We ran PBE on Hf3ZrCN3 in Cm and found that its unit-cell edge length a is 5.623 Å, its cell parameter along the b axis is 3.242 Å, its lattice constant c is 10.76 Å, its ρ is 11.70 g/cm3, its avg. NN distance rNN is 2.280 Å and its mean interatomic distance between zirconium and its 6 nearest neighbouring atoms is 2.311 Å.

We ran PET-OMat-S+D3(BJ) (machine-learned potential) on the V_Cd⁰ defect (site 5 of 6) in monoclinic Cd6S3Se2Te in Cm, no. 8 (36-atom host supercell, chemical potentials taken from the elemental phases) and found that its formation enthalpy is 2.96 eV.

We ran PBE on a (100) slab of FeB-type HfSi (thickness t = 13.8 Å) and found that its surface energy σ is 2.43 J m-2.

We ran PBE on a (010) slab of monoclinic Sb4SeTe5 in Cm, no. 8 (thickness t = 4.2 Å) and found that its calculated minimum direct energy gap is 1.527 eV.

When rhombohedral bismuth gallium oxide BiGaO3 in R3c, no. 161 is calculated with RPBE, the calculated band gap is 3.11 eV.

We ran PBEsol on Bi substituting for Ge (site 5 of 5) in SiGe in Cm (1 in 15) and found that its substitutional energy is 1.53 eV.

We ran LDA on an isolated sheet of monoclinic magnesium zinc iodide MgZnI4 in P2/m, no. 10 (number of layers: 2) and found that its conduction band minimum below the vacuum level is 4.54 eV.

When a (110) slab of tetragonal barium strontium bismuth chloride BaSrBiCl in P4/mmm, no. 123 (thickness t = 9.9 Å) is calculated with PBEsol, the surface energy σ is 0.27 J m-2.